When Cs3InCl4 [Cmcm] is calculated with HSE06 hybrid DFT, the calculated minimum vertical gap between the valence and conduction bands is 4.19 eV and the calculated band-gap energy (incl. SOC) is 3.93 eV.

We ran r2SCAN meta-GGA on monoclinic CuMgScSe3 [P21/m, no. 11] and found that its calculated minimum vertical gap between the valence and conduction bands is 0.72 eV.

We ran HSE06 hybrid DFT on tetragonal MgRuNbO6 [P42nm, no. 102] and found that its calculated minimum vertical gap between the valence and conduction bands is 2.39 eV.

When monoclinic Ca3RuO6 [P21/c, no. 14] is calculated with HSE06 hybrid DFT, the calculated minimum vertical gap between the valence and conduction bands is 1.09 eV.

When cubic MgAgP [F-43m, no. 216] is calculated with r2SCAN meta-GGA, the calculated minimum vertical gap between the valence and conduction bands is 0.47 eV.

When KCo2ScCl8 [C2/m] is calculated with r2SCAN+U+rVV10, the calculated minimum vertical gap between the valence and conduction bands is 3.06 eV.

When monoclinic Rb3La2PrTe6 [C2/m, no. 12] is calculated with HSE06 hybrid DFT (remark: 4f levels left out), the calculated minimum vertical gap between the valence and conduction bands is 2.55 eV.

When triclinic KSbSeS [P-1, no. 2] is calculated with HSE06 hybrid DFT, the calculated minimum vertical gap between the valence and conduction bands is 2.07 eV, the calculated band-gap energy (incl. SOC) is 1.89 eV and the calculated minimum vertical band gap in the presence of SOC is 1.97 eV.